Calculated properties

According to r2SCAN+rVV10, P-3m1 TiSe2(0001) on I-42d AgGaSe2(101) (remark: this method failed a lab check: work of separation) has a work of separation per unit area of 0.279 J m⁻².
According to r2SCAN+rVV10, Fm-3m CaF2(110) on Fm-3m ThO2(110), fit 2 has a work of separation per unit area of 2.17 J m⁻², a minimum interfacial distance of 2.37 Å and an interface dipole (ID) of 0.257 eV.
According to r2SCAN+rVV10, Pbcn CaNb2O6(100) on Pbcm CaNb2O4(010) has a work of separation per unit area of 3.04 J m⁻², a minimum interfacial distance of 2.22 Å and an interface dipole (ID) of -2.83 eV.
According to r2SCAN+rVV10, BaNb4O6(001)/Ti2O(10-10) has a work of separation per unit area of 2.92 J m⁻², a minimum interfacial distance of 1.98 Å and a contact potential across the interface of -0.766 eV.
According to r2SCAN+rVV10, P4/nmm WO3(001) on Pm-3m SrMnO3(100) has a work of separation per unit area of 0.631 J m⁻², a minimum interfacial distance of 1.93 Å and an interface dipole (ID) of 0.150 eV.
At the r2SCAN+rVV10 level, ZnTe(110)/rhombohedral CuAlO2(01-12) shows a work of separation per unit area of 0.615 J m⁻², a minimum interfacial distance of 2.10 Å and an interface dipole (ID) of 0.410 eV.
At the r2SCAN+rVV10 level, RbAu(110)/LaRhO3(001) shows a work of separation per unit area of 1.25 J m⁻², a minimum interfacial distance of 2.71 Å and an interface dipole (ID) of -1.69 eV.
According to r2SCAN+rVV10, PtIn2(110)/TiN(100) has a work of separation per unit area of 1.15 J m⁻², a minimum interfacial distance of 2.26 Å and a contact potential across the interface of 1.68 eV.
According to r2SCAN+rVV10, the interface between Co(0001) and LiCl(001) (rock salt type) (remark: this method failed a lab check: a work of adhesion's change between two substrates) has an interface separation energy of 0.440 J m⁻², a work of adhesion (limited to the metal's work of cohesion) of 0.441 J m⁻² and a wetting angle of 146 °.
At the r2SCAN+rVV10 level, CaO(100)/Lu2Si2O7(110) shows a work of separation per unit area of 1.27 J m⁻², a minimum interfacial distance of 2.25 Å and an interface dipole (ID) of -1.82 eV.
According to r2SCAN+rVV10, CuAu3(100)/TiC(100), lattice match 2 has a work of separation per unit area of 2.54 J m⁻², a minimum interfacial distance of 1.98 Å and a contact potential across the interface of 0.414 eV.
According to r2SCAN+rVV10, cubic CdS(100)/Ba2PdF6(100), lattice match 2 has a work of separation per unit area of 0.970 J m⁻², a minimum interfacial distance of 2.26 Å and an interface dipole (ID) of -0.0112 eV.
At the r2SCAN+rVV10 level, P42/nmc ZrO2(101) on I41/amd NbBO4(100) shows a work of separation per unit area of 1.59 J m⁻², a minimum interfacial distance of 1.87 Å and an interface dipole (ID) of -1.02 eV.
According to r2SCAN+rVV10, HgCdO2(100)/Cu2HgSiSe4(110) has a work of separation per unit area of 0.460 J m⁻², a minimum interfacial distance of 2.01 Å and an interface dipole (ID) of -0.214 eV.
At the r2SCAN+rVV10 level, ScSi(001)/CaF2(111), lattice match 3 (remark: this method failed a lab check: work of separation) shows a work of separation per unit area of 0.718 J m⁻².
According to r2SCAN+rVV10, Dy2O2Te(101)/WSe2(0001) has a work of separation per unit area of 0.489 J m⁻², a minimum interfacial distance of 3.11 Å and an interface dipole (ID) of -1.12 eV.
At the r2SCAN+rVV10 level, Im-3m Na(110) on I4/mcm Cr5B3(101) shows a work of separation per unit area of 1.60 J m⁻², a minimum interfacial distance of 2.60 Å and a contact potential across the interface of -1.97 eV.
At the r2SCAN+rVV10 level, Sm2O2S(0001)/GaAs(111)B shows a work of separation per unit area of 1.07 J m⁻², a minimum interfacial distance of 1.81 Å and an interface dipole (ID) of -0.639 eV.
According to r2SCAN+rVV10, RbF(100)/NaCl(100) has a work of separation per unit area of 0.384 J m⁻², a minimum interfacial distance of 2.65 Å and an interface dipole (ID) of -1.82 eV.
According to r2SCAN+rVV10, the interface between Pt(001) and VN(001) (rock salt type) has an interface separation energy of 2.59 J m⁻², a work of adhesion (limited to the metal's work of cohesion) of 2.59 J m⁻², a wetting angle of 88.1 ° and an interfacial spacing d of 1.88 Å.
According to r2SCAN+rVV10, SrGeO3(100)/YCuO2(10-10), lattice match 2 has a work of separation per unit area of 0.785 J m⁻², a minimum interfacial distance of 2.32 Å and an interface dipole (ID) of -1.52 eV.
According to r2SCAN+rVV10, Zr5Si3(10-10)/WC(10-11), lattice match 2 has a work of separation per unit area of 4.44 J m⁻², a minimum interfacial distance of 2.29 Å and a contact potential across the interface of -0.656 eV.
According to r2SCAN+rVV10, Mg(0001)/NbIr3(111) has a work of separation per unit area of 3.04 J m⁻², a minimum interfacial distance of 2.56 Å and a contact potential across the interface of -1.46 eV.
At the r2SCAN+rVV10 level, Bi(0001)/Cu(111) shows a work of separation per unit area of 1.21 J m⁻², a minimum interfacial distance of 2.62 Å and a contact potential across the interface of -0.804 eV.